First-principles data

Compound; System; Functional; Remark; A_iso(²⁹Si) [MHz]; ²⁹Si dipolar hyperfine coupling T (A∥ = a_iso + 2T) [MHz]
diamond cubic silicon; As-vacancy complex (VSi–AsSi), charge 0, spin 1/2, about Cs symmetry, nucleus: Si with 4 Si at 2.36 Å, 3.82 Å from the atom with the most spin; PBEsol on HSE06 geometries; the isotropic part lacks core polarization; -21.0; -4.39